Computed values

optB88-vdW//rev-vdW-DF2 run on surface reaction MoOF_ads → MoF_ads + O_ads on Mo(110) with 8.9 × 10¹⁴ cm⁻² of preadsorbed C, A = 1.12 nm² (remark: the same calculation in rev-vdW-DF2 missed its lab check on clean surfaces' barriers; the layer has a lower arrangement that the search missed; the surface itself rearranges; the layer rearranges into a higher form than its reference, and a lower one may exist; may include a further rebuilding of the surface) finished: energy of the transition state less that on the clean surface, both relative to the gas = -1.29 eV
RPBE//rev-vdW-DF2 run on reaction Ru(EtCp)(dmpd)* → Ru(CH3C(CH)CHC(CH2)CH3)(EtCp)* + H* on Ru(0001) precovered with 5.0 H per nm², 1.59 nm² cell, dmpd: 2,4-dimethylpentadienyl (remark: the search may have missed a lower arrangement of the layer) finished: energy of the transition state less that on the clean surface, both relative to the gas = 0.16 eV
r2SCAN+rVV10//rev-vdW-DF2 run on reaction Rh(C2H4)2(Cp)* + O* → Rh(cyclo[CCHCHCHCH])(C2H4)2* + OH* on Rh(111) precovered with 10.2 O per nm², A = 1.57 nm² (remark: the same calculation in rev-vdW-DF2 missed its lab check on clean surfaces' barriers; the slab's lower magnetic state isn't used; it binds differently on the clean surface; the clean surface's cell may differ in width) finished: energy of the transition state less that on the clean surface, both relative to the gas = 1.11 eV
r2SCAN+rVV10//rev-vdW-DF2 run on the reaction NH3* → NH2* + H* on Ir(111) precovered with 1.2 (MeCp) per nm², 1.61 nm² cell (remark: the same calculation in rev-vdW-DF2 missed its lab check on clean surfaces' barriers; the clean surface's cell may differ in width) finished: energy of the transition state less that on the clean surface, both relative to the gas = 0.16 eV
RPBE//rev-vdW-DF2 run on the reaction Ni(iPr-amd)2* → Ni(CH3CH(CH3)NC(CH2)NCH(CH3)CH3)(iPr-amd)* + H* on Ni/Si-terminated NiSi(111) precovered with 2.6 Si per nm², 1.54 nm² cell, iPr-amd: N,N'-diisopropylacetamidinate (remark: the clean surface was searched harder than the layer; it binds differently on the clean surface) finished: energy of the transition state less that on the clean surface, both relative to the gas = 0.93 eV
optB88-vdW//rev-vdW-DF2 run on the reaction Ni(acac)2* → Ni(CH3C(O)CC(CH3)O)(acac)* + H* on Al/Ni-terminated NiAl(110) precovered with 21.9 Ni per nm², 1.64 nm² cell, acac: acetylacetonate (remark: the same calculation in rev-vdW-DF2 missed its lab check on clean surfaces' barriers; the surface itself rearranges; the program warned about an electronic state; it binds differently on the clean surface) finished: energy of the transition state less that on the clean surface, both relative to the gas = -1.75 eV
RPBE//rev-vdW-DF2 run on reaction HCl* → Cl* + H* on Co/Si-terminated CoSi(100) precovered with 8.5 Cl per nm², A = 1.17 nm² (remark: the surface itself rearranges; it binds differently on the clean surface) finished: energy of the transition state less that on the clean surface, both relative to the gas = 1.39 eV
rev-vdW-DF2 run on reaction Mo(C6H6)* → Mo(cyclo[CCHCHCHCHCH])* + H* on Si-terminated tetragonal MoSi2(112) precovered with 9.7 Si per nm², A = 1.24 nm² (remark: this method missed its lab check on clean surfaces' barriers; the layer has a lower arrangement that the search missed; the barrier may be far too high, as the path may not begin at the reactant's lowest pose; the surface itself rearranges; counts from the reactant's rearranged layer; the top may be too high, as its layer is in a higher form than the reactant's; the barrier may be too low, as DFT didn't follow the whole path; it binds differently on the clean surface) finished: energy of the transition state less that on the clean surface, both relative to the gas = 0.58 eV